Simulation summary

monoclinic HfO2 (space group P21/c), interstitial Ni, charge +1, spin 1/2, about Ci symmetry, nucleus: O with 4 Hf at 2.14 to 2.28 Å, 2.68 Å from the atom with the most spin, mean of 2 alike by DD-PBE0 on HSE06 geometries -> isotropic ¹⁷O hyperfine coupling a 3.48 MHz, axial ¹⁷O hyperfine coupling b (A∥ = a + 2b) -0.25 MHz, quadrupole coupling eQVzz/h of ¹⁷O -0.91 MHz, net spin on the atom (in its Voronoi cell) -0.005 electrons
clean α-Al2O3(0001), intact adsorbed RuCp2, adsorption density 0.73 nm⁻² by r2SCAN on r2SCAN+rVV10 geometries -> shift of the vacuum level by the adsorbate (relative to the adsorbate-free surface) -0.89 eV
HOPHO⁺ + OH⁻ channel in the electron-impact ion-pair dissociation of gas-phase H3PO3, parent molecule: phosphonic acid by ωB97M-V//ωB97X-D3(BJ) (remark: not checked against measurements) -> thermochemical threshold energy at 0 K 11.57 eV
dissociative electron attachment to gas-phase C2HF3 yielding C2F3⁻ + H, parent molecule: trifluoroethylene by ωB97M-V//ωB97X-D3(BJ) (remark: not checked against measurements) -> thermochemical threshold energy at 0 K 2.62 eV
CuAu-type BiNa, DFT-r2SCAN optimised crystal structure by r2SCAN (remark: without dispersion, so weakly bound layers or chains may lie too far apart; the lattice has imaginary phonons at 295 K in one or more functionals) -> product ρλ of resistivity and mean free path (constant mean free path, along a) 9.48 ×10⁻¹⁶ Ω m², product ρλ of resistivity and mean free path (constant mean free path, along c) 36.8 ×10⁻¹⁶ Ω m², product ρλ of resistivity and mean free path (constant mean free path, from the conductivity's mean over directions) 12.6 ×10⁻¹⁶ Ω m²
Al (space group Fm-3m), Ti-B pair (Ti on Al's site and interstitial B), 108-site supercell, 3.18 Å apart, sharing 3 host neighbours, B beside 6 Al by r2SCAN -> shortest B-Al distance 2.11 Å
trifluoroacetylacetone (enol) adsorbed on bare NiSi(010), in the setting Pnma, whose b is the shortest axis, non-dissociative adsorption, θ = 0.89 nm⁻² by r2SCAN+rVV10 (remark: not checked against measurements; the thin slab distorts; the surface is metastable, as it has a lower form) -> adsorption energy (negative if bound) -2.90 eV
gas-phase dissociation Ti(NHMe)4⁻ → Ti(NHMe)3 + NHMe⁻ by ωB97M-V//ωB97X-D3(BJ) (remark: not checked against measurements) -> dissociation energy at 0 K 3.30 eV
amorphous phase of In-Ga-Zn-O with 3:2:1 cation stoichiometry, Zn atom (bonded to 4 O; 3.29 Å from the defect) at interstitial H (charge -1; as a hydroxyl; nearest metals Zn at 2.6 Å, Ga at 2.6 Å, In at 2.8 Å, Ga at 2.9 Å and Zn at 3.3 Å) by r2SCAN (remark: such values missed their lab check; a learned potential made the glass; metals trap two of the electrons, and in HSE06 such forms are almost never as stable as charge +1; includes a lasting rearrangement of the glass) -> quadrupole coupling C_Q of ⁶⁷Zn 23.3 MHz, field-gradient asymmetry η 0.41
wurtzite polymorph of GaN, (0001)-oriented film, -3% biaxial strain by r2SCAN+rVV10 (remark: this method missed its lab check) -> optical permittivity perpendicular to c 5.17, optical permittivity along c 5.59
layer-ordered wurtzite AlN with Y on 8.33% of cation sites, filling one basal plane after the next adjacent one, Al44Y4N48 cell at its equilibrium lattice parameters by PBEsol (remark: the same calculation in r2SCAN+rVV10 missed its lab check) -> optical permittivity perpendicular to c 4.93, optical permittivity along c 5.02
ruthenium (space group P63/mmc, No. 194), titanium on a ruthenium site at an I1-type (0001) stacking fault by RPBE on r2SCAN geometries (remark: not checked against measurements) -> segregation energy (on the site nearest the fault plane, negative if bound) -0.155 eV
h-BN-like AlN with 16.7% La substitution on the cation sublattice, layers constrained to be planar, Al40La8N48 SQS supercell, one configuration, coherent with wurtzite (0001) at +2% biaxial strain by LDA (remark: not checked against measurements) -> energy relative to the wurtzite film 327.7 meV per formula unit
gaseous PbO, name: lead monoxide by r2SCAN-D4//ωB97X-D3(BJ) (remark: not checked against measurements) -> vertical ionization energy 9.47 eV, adiabatic ionization energy 9.10 eV, vertical electron affinity 0.79 eV, adiabatic electron affinity 0.90 eV, anion vertical detachment energy 0.90 eV
CCHC(C)O* → CCC(C)O* + H* on Mo(321) by rev-vdW-DF2 -> C-H distance in the transition state (breaking bond) 1.61 Å, magnitude of the transition state's imaginary frequency (rigid slab) 939 cm-1, net Bader charge on the adsorbate in the transition state -2.69 e, zero-point correction to the forward barrier -0.15 eV
gas-phase reaction HfCp2Cl2 + cyclo[NHSiH2NHSiH2] → Hf(cyclo[NSiH2NHSiH2])CpCl2 + CpH, second reactant: a molecular model of a silazane ring of two Si; surface modeled: silicon nitride by PBE0-D3(BJ)//ωB97X-D3(BJ) (remark: not checked against measurements; a structure keeps a stray imaginary mode) -> activation enthalpy at 298 K (from separated reactants, singlet path) 103.9 kJ/mol
the gas-phase ligand exchange IrCp(CO)2 + AlCl3 → IrCl(CO)2 + AlCpCl2 by transition-state theory with Eckart tunneling on PBE0-D3(BJ)//ωB97X-D3(BJ) (remark: not checked against measurements; in ωB97M-V at 300 °C it's limited by the products' separation, so only an upper bound; one step's saddle wasn't found in DFT; the pair may be trapped as a complex) -> log10 of the rate constant in cm³ molecule⁻¹ s⁻¹ (100 °C, high-pressure limit) -27.6, log10 of the rate constant in cm³ molecule⁻¹ s⁻¹ (200 °C, high-pressure limit) -23.4, log10 of the rate constant in cm³ molecule⁻¹ s⁻¹ (300 °C, high-pressure limit) -20.7, log10 of the rate constant in cm³ molecule⁻¹ s⁻¹ (400 °C, high-pressure limit) -18.8
L12 Al3Sc(111) / C11b WSi2(110) junction, stack given from the bottom upwards, 4:7 matched surface cells, coherency strain up to 2%, azimuthal misorientation 10° between successive crystals' close-packed rows by LAK + Landauer transport (remark: the same calculation in r2SCAN missed its lab check on sharp joins of pure metals; an idealized interface; sensitive to the cell, as the crystal has few channels) -> specific resistance 7.71 fΩ m², mean electron reflection probability (incident from the lower Al3Sc) 85.0 %, mean electron reflection probability (incident from the upper WSi2) 38.1 %, Landauer conductance per area 0.07990 ×10¹⁵ S/m²
transition state of the gas-phase ligand exchange SiH3N(CH3)2 + Zn(C2H5)2 → SiH3CH2CH3 + Zn(N(CH3)2)(C2H5), singlet pathway by ωB97X-D3(BJ) -> Zn-N distance (forming bond) 2.01 Å, Zn-N Mayer bond order (forming bond) 0.46
isolated neutral Ge–La atom pair, lowest-energy electronic solution found, classical scattering integral over the repulsive part of the pair potential, Ge impact on La at rest, energy as E_lab by scalar-relativistic r2SCAN (remark: not checked against measurements) -> nuclear stopping cross section (at 152 eV) 346 eV Å², nuclear stopping cross section (at 457 eV) 639 eV Å², nuclear stopping cross section (at 1523 eV) 1170 eV Å², nuclear stopping cross section (at 4569 eV) 1860 eV Å²
6-atom tungsten cluster on the (0001) surface of titanium, most stable structure located, not reacted with the substrate by PBEsol (remark: the same calculation in r2SCAN+rVV10 missed its lab check; rests on an intact structure that is metastable against reacting with the surface; the program warned about an electronic state; the slab's magnetism may be an artefact) -> energy per atom relative to the bulk metal 1.35 eV, binding energy per atom against free atoms (positive if bound) 7.80 eV, energy to split into adsorbed clusters of 4 and 2 atoms 1.34 eV, energy to split into adsorbed clusters of 3 and 3 atoms 1.31 eV
amorphous phase of In-Ga-Zn-O with 1:2:1 cation stoichiometry, O atom (neighbours Zn at 1.97 Å (which has 4 O), Ga at 1.99 Å (3 O), In at 2.11 Å (6 O), In at 2.43 Å (6 O); 3.01 Å from the defect) at an O vacancy (charge +1; the missing O was bonded to 3 Ga; nearest metals Ga at 1.7 Å, Ga at 2.7 Å, Ga at 3.2 Å, Zn at 3.3 Å and Zn at 3.4 Å) by r2SCAN (remark: a learned potential made the glass; this form is never the stable one in HSE06) -> net s spin on the atom (in its PAW sphere) 0.010 electrons, net p spin on the atom (in its PAW sphere) 0.042 electrons
the reaction CH2C(O)CHCCHCH* + O* → CH2C(O)CHCCHC* + OH* on Rh(111) by r2SCAN+rVV10//rev-vdW-DF2 (remark: not checked against measurements; the slab's lower magnetic state isn't used) -> reaction energy (each species adsorbed separately) 0.27 eV
gas-phase dissociation IrCp(CO)(NCMe) → IrCp(NCMe) + CO, NCMe: acetonitrile by r2SCAN-D4//ωB97X-D3(BJ) (remark: not checked against measurements) -> bond dissociation energy at 0 K 3.00 eV